crystal; theory; remark; result
gas-phase ligand exchange between WH₂Cl₃ and AlH₃ to form WH₃Cl₂ and AlH₂Cl; r2SCAN-D4//ωB97X-D3(BJ); "not checked against measurements; a structure keeps a stray imaginary mode; strong spin-orbit coupling is left out"; reaction enthalpy at 298 K -55.5 kJ/mol
gas-phase oxidative addition of CH₃OH to Ru(CH₂CHCH₂)₂ to form RuH(CH₂CHCH₂)₂(CH₃O); ωB97M-V//ωB97X-D3(BJ); this method missed its lab check on transition metals' reaction enthalpies; "reaction enthalpy at 298 K -36.2 kJ/mol; Gibbs energy of reaction at 100 °C and 1 bar 28.4 kJ/mol; Gibbs energy of reaction at 200 °C and 1 bar 46.1 kJ/mol; Gibbs energy of reaction at 300 °C and 1 bar 63.6 kJ/mol; Gibbs energy of reaction at 400 °C and 1 bar 81.0 kJ/mol"
the gas-phase protolysis Hf(CH3O)3F + HF → Hf(CH3O)2F2 + CH3OH; PBE0-D3(BJ)//ωB97X-D3(BJ); the same calculation in ωB97M-V missed its lab check on transition metals' reaction enthalpies; reaction enthalpy at 298 K -42.4 kJ/mol
the gas-phase protolysis ReF6 + H2O2 → Re(OOH)F5 + HF; CCSD(T)//ωB97X-D3(BJ); "the same calculation in ωB97M-V missed its lab check on transition metals' reaction enthalpies; strong spin-orbit coupling is left out"; reaction enthalpy at 298 K -35.5 kJ/mol